{"formula": "BeO4Zn3", "sg": "No. 31", "xc": "r²SCAN", "nearest neighbours (Be–O) [Å]": 1.64, "nearest neighbours (Zn–O) [Å]": 1.95}
{"formula": "Bi2O5Sr2", "sg": "No. 14", "xc": "r²SCAN", "nearest neighbours (Bi–O) [Å]": 2.06, "nearest neighbours (Sr–O) [Å]": 2.43}